DFT results

We ran r2SCAN+U on Ca2Co2O5 (space group P2/c) and found that its per-atom electron population of the occupied Co(3d) states is 6.8, its centroid of the occupied Co 3d PDOS (E_VBM = 0) is -5.00 eV, its per-atom electron population of the occupied O(2p) states is 5.2 and its centroid of the occupied O 2p PDOS (E_VBM = 0) is -3.01 eV.
When Cu3Sn (space group R-3m) is calculated with r²SCAN, the per-atom electron population of the occupied Cu(3d) states is 9.8, the band center ε_3d − EF of occupied Cu states is -3.04 eV, the per-atom electron population of the occupied Sn(5s) states is 1.6, the band center ε_5s − EF of occupied Sn states is -7.01 eV, the per-atom electron population of the occupied Sn(5p) states is 2.9 and the band center ε_5p − EF of occupied Sn states is -3.92 eV.
We ran r²SCAN on Y3CrC3 (space group Cmcm) and found that its per-atom electron population of the occupied Y(4d) states is 1.9, its per-atom electron population of the occupied Cr(3d) states is 5.0, its band center ε_3d − EF of occupied Cr states is -2.48 eV, its per-atom electron population of the occupied C(2p) states is 3.3 and its band center ε_2p − EF of occupied C states is -2.50 eV.
When SrAg3Au8 (space group R3m) is calculated with r²SCAN, the per-atom electron population of the occupied Ag(4d) states is 9.9, the band center ε_4d − EF of occupied Ag states is -4.26 eV, the per-atom electron population of the occupied Au(5d) states is 9.8 and the band center ε_5d − EF of occupied Au states is -4.55 eV.
We ran r²SCAN on VNi3Pt12 (space group P4/mmm) and found that its per-atom electron population of the occupied V(3d) states is 3.8, its band center ε_3d − EF of occupied V states is -2.42 eV, its per-atom electron population of the occupied Ni(3d) states is 8.7, its band center ε_3d − EF of occupied Ni states is -1.92 eV, its per-atom electron population of the occupied Pt(5d) states is 8.9 and its band center ε_5d − EF of occupied Pt states is -3.73 eV.
When CrSbS4 (space group C2/m) is calculated with r2SCAN+rVV10, the per-atom electron population of the occupied Cr(3d) states is 4.7, the centroid of the occupied Cr 3d PDOS (E_VBM = 0) is -1.94 eV, the per-atom electron population of the occupied Sb(5s) states is 1.4, the centroid of the occupied Sb 5s PDOS (E_VBM = 0) is -10.25 eV, the per-atom electron population of the occupied Sb(5p) states is 2.4 and the per-atom electron population of the occupied S(3p) states is 4.5.
We ran r²SCAN on Rb2Li2PbO4 (space group C2/m, No. 12) and found that its per-atom electron population of the occupied O(2p) states is 5.2 and its centroid of the occupied O 2p PDOS (E_VBM = 0) is -1.11 eV.
We ran r2SCAN+rVV10 on BaAgInSe3 (space group P2_1/m, No. 11) and found that its per-atom electron population of the occupied Ag(4d) states is 9.8, its centroid of the occupied Ag 4d PDOS (E_VBM = 0) is -3.88 eV, its per-atom electron population of the occupied Ba(5p) states is 6.0, its centroid of the occupied Ba 5p PDOS (E_VBM = 0) is -13.05 eV, its per-atom electron population of the occupied In(5s) states is 1.0 and its centroid of the occupied In 5s PDOS (E_VBM = 0) is -6.02 eV.